DFT (PBEsol) predicts that GaInNAs (Pmn21) (-1% biaxial strain in the (001) plane) has a calculated band gap of 0.00 eV.
PET-OMat-S (machine-learned potential) gives PdPtAuCu2 (Cm) a compression modulus of 162 GPa.
rev-vdW-DF2 gives CaPd2As2P2 (Immm) a density of states within about 0.4 eV of the Fermi energy of 0.280 states/eV per atom and an ω_max(Γ) of the simulation cell of 415.5 cm⁻¹.
DFT (PBEsol) gives W5TaAl2 (P-4m2) a minimum optical phonon frequency ω_min at the Γ point (imaginary modes negative) of 120.9 cm⁻¹, a phonon-limited basal-plane resistivity at 300 K of 25.56 uOhm cm, a phonon-limited resistivity along the c axis at 300 K of 28.03 uOhm cm, a λ_ep of 0.273 and an electron mean free path at 300 K of 7.977 nm.